First-principles data

K2GaInO4 (P2/m) | GW (G0W0@HSE06) | theoretical bandgap energy: 4.8 eV
ScNiSi (P-62m) | HSE06 | theoretical bandgap energy: 0.0 eV
orthorhombic LaGaO3 (Pnma), +4.5% shear strain between [001] and [010] | AM05 | theoretical bandgap energy: 3.5 eV [lab value: unstrained LaGaO3 (orthorhombic perovskite, Pnma): band gap 4.4 eV]
SrCaBr2 (R-3m) | HSE06 | theoretical bandgap energy: 0.0 eV
BeHgZn3S5 (R3m) | DD-r2SCANH+SOC | theoretical bandgap energy: 2.4 eV
KPtO6I (P312), biaxially strained by -0.75% in the (11-20) plane | r2SCAN0 | theoretical bandgap energy: 4.9 eV
Pt7Ni (Fm-3m) | PBEsol+DMFT | theoretical bandgap energy: 0.0 eV
In5NP4 (R3m), +3% uniaxial strain parallel to [0001] | rSCAN | theoretical bandgap energy: 0.0 eV